Calculations on Se substituting for As (next to 3 Ga and 1 In) in InGa3N2As2 in Pm (1 in 8) with BEEF-vdW yield a density of states within about 0.4 eV of the Fermi energy of 0.084 states/eV per atom. With r2SCAN, we obtain for Ta_Mo (site 3 of 3) in Mo5B2P in #140 (with 10% tantalum) a density of states within about 0.4 eV of the Fermi energy of 0.590 states/eV per atom. With r2SCAN+SOC, we obtain for a neutral Sb-on-As antisite (site 3 of 3) in In4Ga2As3Sb3 in Pm (24-atom cell) a density of states within about 0.4 eV of the Fermi energy of 0.043 states/eV per atom. Calculations on Rh_Pt⁰ in Al4Pt3Rh in #146 (32-atom supercell) with PBEsol yield a density of states within about 0.4 eV of the Fermi energy of 0.431 states/eV per atom. With rVV10, we obtain for H_i⁰ in NbMo2VSe8 in #187 (36-atom supercell) a density of states within about 0.4 eV of the Fermi energy of 0.346 states/eV per atom, a spin polarization near EF of -2.19 %, a net spin magnetisation per cell of 1.491 μB and a maximum site-projected spin moment of 0.424 μB. Calculations on Ga_i⁰ in Ga6NAs4Sb in #8 (36-atom supercell) with MS-B86bl yield a density of states within about 0.4 eV of the Fermi energy of 0.137 states/eV per atom. With vdW-DF, we obtain for Ag substituting for Ti in TiNb2C2 in C2/c (1 in 6) a density of states within about 0.4 eV of the Fermi energy of 0.478 states/eV per atom. With HISS, we obtain for Ni_Co in Al9Co2Sr in #191 (substitution level 1/4) a density of states within about 0.4 eV of the Fermi energy of 0.140 states/eV per atom. With PBEsol, we obtain for Sc8As3Se4 in #12 a density of states within about 0.4 eV of the Fermi energy of 0.459 states/eV per atom. Calculations on ZrNb3CN3 in P3m1 with r2SCAN+D3(BJ) yield a density of states within about 0.4 eV of the Fermi energy of 0.366 states/eV per atom. With mBEEF, we obtain for V4Ga3Si5 in P1 a density of states within about 0.4 eV of the Fermi energy of 0.463 states/eV per atom. Calculations on v_Ag⁰ (site 3 of 3) in Ag5Pd2La4 in #2 (33-atom supercell) with PBEsol yield a density of states within about 0.4 eV of the Fermi energy of 0.701 states/eV per atom. Calculations on v_Sc⁰ (site 2 of 2) in TaSc2MgN4 in #10 (32-atom supercell) with HSE06 yield a density of states within about 0.4 eV of the Fermi energy of 0.045 states/eV per atom. Calculations on v_Cu⁰ (next to 2 Au, 6 Cu and 4 Pt) in Cu5AuPt2 in #139 (32-atom supercell) with HSE06 yield a density of states within about 0.4 eV of the Fermi energy of 0.247 states/eV per atom. Calculations on a neutral Co-on-Pt antisite in Ir2CoPt in R3m (36-atom cell) with HSE06 yield a density of states within about 0.4 eV of the Fermi energy of 0.586 states/eV per atom, a spin polarization near EF of 0.33 %, a net spin magnetisation per cell of 25.4 μB and a maximum site-projected spin moment of 2.342 μB. Calculations on a neutral Rh vacancy in Ti2RhC in R-3m (28-atom cell) with r2SCAN+SOC yield a density of states within about 0.4 eV of the Fermi energy of 0.625 states/eV per atom. With LDA, we obtain for O_B in Cr2B in #140 (with 12.5% oxygen) a density of states within about 0.4 eV of the Fermi energy of 0.881 states/eV per atom. With PBEsol, we obtain for Se substituting for O in La2Sc4Ge3O2 in I4/mmm (1 in 6) (remark: doubtful: it relaxed to a cell whose proportions differ from the given one's by over 8%) a density of states within about 0.4 eV of the Fermi energy of 0.608 states/eV per atom. With r2SCAN+SOC, we obtain for v_Hf⁰ (6-fold site) in Sn2AlHf5 in #15 (32-atom supercell) a density of states within about 0.4 eV of the Fermi energy of 0.851 states/eV per atom. With optB86b-vdW, we obtain for Al7La2Mg in #115 a density of states within about 0.4 eV of the Fermi energy of 0.473 states/eV per atom. With r2SCAN+D3(BJ), we obtain for P_i⁰ in Zr5P2Se4 in #12 (33-atom supercell) (remark: doubtful) a density of states within about 0.4 eV of the Fermi energy of 0.334 states/eV per atom. With PBEsol, we obtain for v_Ta⁰ in SnTaSe2 in #194 (32-atom supercell) a density of states within about 0.4 eV of the Fermi energy of 0.462 states/eV per atom. With BLYP, we obtain for a neutral Cl vacancy (site 2 of 2) in AgCuTl2Cl6 in I4/mmm (30-atom cell) a density of states within about 0.4 eV of the Fermi energy of 0.313 states/eV per atom. Calculations on Al8Pt15Sn in #8 with r2SCAN+SOC yield a density of states within about 0.4 eV of the Fermi energy of 0.294 states/eV per atom.